Calculated properties

crystal, case, method, remark, result
the reaction CH3CH2OH* → CH3CHOH* + H* on Ir(111) precovered with 7.8 Cl per nm², 1.03 nm² cell, optB88-vdW//rev-vdW-DF2, "not checked against measurements; the layer rearranges into a higher form than its reference, and a lower one may exist; the search may have missed a lower arrangement of the layer", ΔE of reaction with adsorbates at infinite separation 0.82 eV
the reaction Hf(CH3)2Cp2* → Hf(CH3)Cp2* + CH3* on Si-terminated HfSi(210) (axes b < c < a), -, rev-vdW-DF2, this method puts whole depositions too far uphill, ΔE of reaction with adsorbates at infinite separation -0.34 eV
the reaction CH3CH2I* → C2H5* + I* on Rh(111) precovered with 6.0 Cl per nm², 1.01 nm² cell, r2SCAN+rVV10//rev-vdW-DF2, not checked against measurements; the slab's lower magnetic state isn't used, ΔE of reaction with adsorbates at infinite separation -0.84 eV
elementary step CH3N(CH3)CH2CH2N* → CH3N(CH2)CH2CH2N* + H* at the Co/Si-terminated (110) surface of CoSi2, -, rev-vdW-DF2, not checked against measurements, ΔE of reaction with adsorbates at infinite separation 0.13 eV
reaction Si2H6* → 2 SiH3* on Ru/Si-terminated CsCl-type RuSi(110) precovered with 3.1 PF3 per nm², 0.97 nm² cell, r2SCAN+rVV10//rev-vdW-DF2, not checked against measurements; an adsorbate has partly split; it may split as it lands, ΔE of reaction with adsorbates at infinite separation -0.15 eV
"Si(100)(2×1)-F, one F atop each dimer atom", "etch step (*O)(*Si)(*SiF)SiF + F(g) → (*O)(*Si)SiF2 + *SiF• (F• breaking the Si-Si dimer bond; O inserted in one of its back bonds), 1.18 nm² cell", ωB97M-V//r2SCAN+rVV10 with a CCSD(T) cluster correction, not checked against measurements, reaction energy referenced to the separated reactants -4.28 eV
Zr(CH3C(CH2)CH3)Br3(ads) → ZrBr3(ads) + CH3C(CH2)CH3(ads) on D0₂₃ ZrAl3(110) (Al-terminated), -, rev-vdW-DF2, this method puts whole depositions too far uphill, ΔE of reaction with adsorbates at infinite separation 0.40 eV
CHC* → C2* + H* on the Sc/Si-terminated ScSi(010) surface (lattice constants c < a < b), -, RPBE//rev-vdW-DF2, not checked against measurements, ΔE of reaction with adsorbates at infinite separation -0.10 eV